PBEsol+DMFT run on Co6Pt2Ni (space group C2/m) finished: long-time d-shell moment in the paramagnet (maximum over sites) = 0.937 μ_B, maximum equal-time d-shell moment = 1.674 μ_B, quasiparticle mass renormalization = 2.344
PBEsol+DMFT run on KBaVF6 (space group P3m1) finished: long-time d-shell moment in the paramagnet (maximum over sites) = 1.963 μ_B, maximum equal-time d-shell moment = 2.080 μ_B
PBEsol+DMFT run on Mn3Ge (space group P6_3/mmc) finished: long-time d-shell moment in the paramagnet (maximum over sites) = 1.544 μ_B, maximum equal-time d-shell moment = 2.429 μ_B
PBEsol+DMFT run on kusachiite (Bi2CuO4), Sb_Bi defect, 1-in-8 replacement (remark: not the ground state) finished: long-time d-shell moment in the paramagnet (maximum over sites) = 0.816 μ_B, maximum equal-time d-shell moment = 0.930 μ_B
PBEsol+DMFT run on V5S8 (space group C2/m), P_V defect (site 1 of 3), 20% P doping finished: long-time d-shell moment in the paramagnet (maximum over sites) = 1.342 μ_B, maximum equal-time d-shell moment = 2.147 μ_B
PBEsol+DMFT run on CoPt2 (space group I4/mmm), (110) surface, 7.6 Å film finished: long-time d-shell moment in the paramagnet (maximum over sites) = 1.841 μ_B, maximum equal-time d-shell moment = 2.008 μ_B
PBEsol+DMFT run on IrNi5 (space group C2/m), (100) surface, 15.0 Å thick finished: long-time d-shell moment in the paramagnet (maximum over sites) = 0.389 μ_B, maximum equal-time d-shell moment = 1.064 μ_B, quasiparticle mass renormalization = 1.821
PBEsol+DMFT run on IrRhAl4, (010) surface slab, roughly 7 angstroms thick, using the ordered phase's crystallographic axes, outermost aluminum atoms replaced by cobalt finished: long-time d-shell moment in the paramagnet (maximum over sites) = 1.424 μ_B, maximum equal-time d-shell moment = 1.786 μ_B, quasiparticle mass renormalization = 3.979